Calculated properties

Calculations on (0001) cleavage through a layer of substitutional Te on Ru sites in elemental ruthenium [P6₃/mmc] (Γ_Te = 3.95 nm⁻² (1 per 4 primitive 2D cells), cell charge q = 0, cleavage between atomic planes spaced by 2.13 Å, pre-cleavage state with Te in the host) with r2SCAN yield a Bader charge on Te of 0.33 e, a shortest tellurium-ruthenium distance of 2.704 Å and an expansion perpendicular to the sheet of 0.11 Å.
With HISS, we obtain for oxygen vacancy (V_O) in amorphous tin zinc oxide with Sn:Zn = 1:2 (site-averaged, Fermi level at the conduction band minimum (n-type limit), ½O₂ reference) (remark: a learned potential made the glass; not checked against measurements; some of its traps are shallow in r2SCAN, and may ionise in a larger cell) an energy required to form the defect in charge state 0 of 3.63 eV.